Calculated properties

Formula; Space group; System; Functional; Remark; Result
a free-standing (001) film of 12 cation layers cut from monoclinic (P21/c) Hf0.5Zr0.5O2; -; Hf and Zr in alternate planes, bare; r2SCAN+rVV10; not checked against measurements; "mean Bader charge of the cations in cation layer 1 from the higher-vacuum-level face 2.60 e; mean Bader charge of the cations in cation layer 2 from the higher-vacuum-level face 2.66 e; mean Bader charge of the cations in cation layer 3 from the higher-vacuum-level face 2.66 e; mean Bader charge of the cations in cation layer 4 from the higher-vacuum-level face 2.66 e; mean Bader charge of the cations in cation layer 5 from the higher-vacuum-level face 2.66 e; mean Bader charge of the cations in cation layer 6 from the higher-vacuum-level face 2.66 e"
Si2N2O; Cmc21; complex of antisite N on the O sublattice and antisite O on the N sublattice (N(O)–O(N)), charge 0, atom: Si with 4 N at 1.63 to 1.75 Å, 1.6 Å from the defect; DFT (r2SCAN); -; "net Bader charge on Si in the ground state 3.09 e; Bader charge difference Δq of Si (defective minus pristine crystal) -0.04 e"
Ru3(CO)12 → SiH4 → H2 thermal ALD cycle for RuSi on the Ru/Si-terminated RuSi(110) substrate (CsCl structure type); -; doses: 10 Pa for 2 s then 100 Pa for 10 s then 100 Pa for 10 s, with 5 s purges; a mean-field microkinetic model on optB88-vdW//rev-vdW-DF2 (worse than guessing on published processes); "this model missed its lab check; growth from the precursor alone may be false; the model has no sink for the precursor's carbon, so any that stays limits growth; unlimited, CVD-like growth from an endless supply of gas, off the film's composition, with solid SiC favoured"; "net areal density of Ru atoms added per cycle at 100 °C 1.4 atoms/nm²; net areal density of Si atoms added per cycle at 100 °C 2.1 atoms/nm²"
gas-phase reaction HfCpCl3 + cyclo[OSiH2OSiH2OSiH2OSiH2] → Hf(OSiH2OSiH2OSiH2OSiH2Cl)CpCl2; -; "second reactant: a molecular model of a siloxane ring of four Si; surface modeled: silica"; PBE0-D3(BJ)//ωB97X-D3(BJ); "not checked against measurements; part of the path wasn't followed, so the barrier may be higher"; enthalpy of the singlet transition state relative to the separated reactants at 298 K 52.7 kJ/mol
CH3CCHC(CH3)O* → CH3CCHCCH3* + O* on Al/Rh-terminated RhAl(110); -; -; optB88-vdW//rev-vdW-DF2; the same calculation in rev-vdW-DF2 missed its lab check; activation barrier relative to the adsorbed reactant 0.42 eV
Cu2O(100) with 5.6 bridging OH per nm² (a model of copper's native oxide); -; reaction O-H* + AlMe2(OiPr) → O-AlMe2* + iPrOH (AlMe2(OiPr) = isopropoxodimethylaluminium), 1.43 nm² cell; optB88-vdW//r2SCAN+rVV10; not checked against measurements; "reaction energy to the adsorbed products, relative to the separated reactants -2.01 eV; reaction energy to the fully separated products, referenced to the separated reactants -0.68 eV; energy of desorption of the volatile product 1.33 eV"
InGaZnO4 (amorphous); -; "In atom (with a share of the trapped electrons; neighbours O at 2.17, 2.20, 2.22 and 2.25 Å; nearest metal In at 2.84 Å; 2.03 Å from the defect) at an O vacancy (charge 0; the missing O was bonded to 2 In, 1 Ga and 1 Zn; nearest metals In at 2.0 Å, In at 2.1 Å, Ga at 2.4 Å, Zn at 2.4 Å and In at 3.2 Å)"; DFT (r2SCAN); "such values missed their lab check, which had only other elements; a learned potential made the glass; the sign means little, as η is near 1"; "¹¹⁵In quadrupolar coupling constant C_Q 196 MHz; quadrupole asymmetry parameter η 0.98"
antipolar orthorhombic (Pbca) Hf0.5Zr0.5O2 with Y on 6.25% of the cation sites and compensating vacancies on 1.56% of the O sites; -; clamped to the polar phase's (001) plane at -3% biaxial strain, in its own lowest orientation, one quasi-random Hf15Zr15Y2O63 cell; r2SCAN+rVV10; -; "volume per cation 33.18 Å³; mean in-plane stress (tensile positive) -4.0 GPa"
F⁺ fragment ion production via e⁻ + BrF5 → BrF4 + F⁺ + 2e⁻ in the gas phase; -; -; CCSD(T)//ωB97X-D3(BJ); not checked against measurements; thermochemical threshold at 0 K 19.84 eV
NiAl; Pm-3m; Mg on Ni's site at the antiphase boundary on (110), with a shift of 1/2[1-11], after sliding sideways from the ideal structure; RPBE on r2SCAN geometries; not checked against measurements; ΔE_seg (site adjacent to the fault plane, nearest position, negative = segregation favored) -0.391 eV
intermetallic CuAl2; I4/mcm; Si substitutional on Al (Si(Al)), chemical potentials bounded by the elemental phases or spontaneous vacancy formation, competing compounds not considered; optB86b-vdW on r2SCAN geometries; not checked against measurements; "E_sol(Si), Cu-rich, μ_Si = E_bulk(Si) 0.17 eV; E_sol(Si), Al-rich, μ_Si = E_bulk(Si) 0.41 eV"
aminated monoclinic HfO2(001), with 3.8 bridging NH2 and 3.8 bridging OH per nm², after adsorbing 3.8 HCl per nm²; -; 1.05 nm² cell; r2SCAN+rVV10; "a rebuilt layer, which a real surface needn't reach; from a provisional projection; the starting surface has a lower form"; "average ICOHP of the H-N bonds for added H coordinated to 1 N -8.98 eV; ICOBI bond index of the H–N bonds, averaged over added H with N coordination number 1 0.83"
wurtzite Al0.75Sc0.25N in which Be replaces 8.33% of the cations and O replaces 8.33% of the anions; -; relaxed lattice parameters and positions (zero stress), one Al32Sc12Be4N44O4 SQS, no configurational averaging; r2SCAN+rVV10; not checked against measurements; "a-axis length 3.217 Å; c-axis lattice parameter 4.950 Å"
HCl on Cl-precovered Rh(111) (6.0 Cl/nm²); -; surface cell area 1.01 nm²; optB88-vdW//rev-vdW-DF2; the same calculation in rev-vdW-DF2 missed its lab check on clean surfaces; "chemisorption or physisorption energy (negative if bound) -0.52 eV; coverage-induced change in adsorption energy from the clean surface (positive if weaker) -0.18 eV"
Σ33 [11-2](714) symmetrical tilt grain boundary in body-centered cubic niobium; -; -; DFT (PBEsol); not checked against measurements; work of separation 3.77 J/m^2
intermediate in the gas-phase formation of Rh(CH3)(CO)2 and Al(CH3)2Cl from RhCl(CO)2 and Al(CH3)3 via ligand exchange; -; 2S+1 = 1, both reactant-side and product-side bonds present; ωB97X-D3(BJ); -; "length of the Rh–Cl bond that is cleaved in the reaction 2.40 Å; Rh-Cl Mayer bond order (bond broken by the reaction) 0.52; length of the Al–C bond that is cleaved in the reaction 2.20 Å; Al-C Mayer bond order (bond broken by the reaction) 0.48; rhodium–carbon distance for the bond that the reaction forms 2.19 Å; Mayer bond index of the Rh-C bond that the reaction creates 0.58"
clean (001) surface of silicon with 2×1 periodicity; -; reaction PH2C(CH3)3(g) → PHC(CH3)3* + H* (dissociative adsorption) at the two atoms of one dimer (bare Si and bare Si), 2.36 nm² surface cell; transition-state theory on r2SCAN+rVV10; this method missed its lab check on barriers; "log10 k (s⁻¹) for barrier crossing from the adsorbed state, 400 °C 7.7; log10 k (s⁻¹) for barrier crossing from the adsorbed state, 600 °C 9.0; log10 k (s⁻¹) for barrier crossing from the adsorbed state, 800 °C 9.7; log10 k (s⁻¹) for barrier crossing from the adsorbed state, 1000 °C 10.3"
clean Mo(110) surface; -; reaction Ta(NMe2)5 → Ta(NMe2)4* + NMe2* (Ta(NMe2)5 = pentakis(dimethylamido)tantalum), 1.12 nm² supercell; RPBE//r2SCAN+rVV10; not checked against measurements; adsorbed-product state energy with respect to the isolated reactants (with annealing of the surface) 0.55 eV
F⁻-induced rupture of the Si–Si bond in the model silicon cluster SiH2(SiH3)-SiH3 in water with NH4⁺ present; -; 3 more waters included explicitly, 1 mol dm⁻³ etchant with its components already associated, proceeds associatively; PBE0-D3(BJ)/SMD//B3LYP-D4; this method missed its lab check; "Δ‡G at 25 °C (greatest increase from the reactants or any preceding local minimum) 115.7 kJ/mol; base-10 logarithm of the per-bond Eyring rate in s⁻¹ at 25 °C and a pre-associated etchant concentration of 1 mol L⁻¹ -7.5"
polar o-phase (Pca21) ZrO2 (001) film with 6 layers of metal ions and vacuum on both sides; -; c as the polar axis, each termination takes up 2 H2O per cell of area 27 Å², terminations named for their as-cleaved polarity; r2SCAN+rVV10; "not checked against measurements; the film left that phase as it relaxed, and what it became depends on the search"; "half the slab's total excess 2D stress along the 5.06 Å lattice vector (tensile positive) -5.43 N/m; excess stress per surface transverse to the 5.06 Å cell edge (positive values tensile) -6.47 N/m; excess shear stress per face along the 5.06 Å cell edge (absolute value) 0.14 N/m"
gas-phase dissociation WO2(NMe2) → WO(NMe2) + O; -; -; r2SCAN-D4//ωB97X-D3(BJ); not checked against measurements; bond dissociation energy at 0 K 7.71 eV
amorphous In-Ga oxide (In:Ga = 1:2); -; "Ga atom (bonded to 6 O; to 5 O without the defect; 3.19 Å from the defect) at interstitial H (charge -1; as a hydroxyl; nearest metals Ga at 2.3 Å, Ga at 2.5 Å, In at 2.7 Å, Ga at 2.9 Å and In at 3.1 Å)"; HSE06 on r2SCAN geometries; "such values missed their lab check; a learned potential made the glass; metals trap two of the electrons, and in HSE06 such forms are almost never as stable as charge +1"; ⁷¹Ga QCC (C_Q) 16.3 MHz
gaseous Pd(PF3)⁺; -; doublet, cation of: (trifluorophosphine)palladium; ωB97X-D3(BJ); -; internuclear separation R(Pd–P) 2.245 Å
CaF2; Fm-3m; vacancy of Ca next to a vacancy of F, charge -1; DFT (r2SCAN); -; "atoms-in-molecules (AIM) charge of one fluorine atom 2.3 Å from the defect's center -0.83 e; average Bader charge of 2 F atoms 2.4 Å from the defect center -0.83 e; average Bader charge of 3 Ca atoms 3.1 Å from the defect center 1.67 e; average Bader charge of 3 F atoms 3.2 Å from the defect center -0.83 e; average Bader charge of 3 F atoms 3.3 Å from the defect center -0.85 e; atoms-in-molecules (AIM) charge of one fluorine atom 3.8 Å from the defect's center -0.83 e"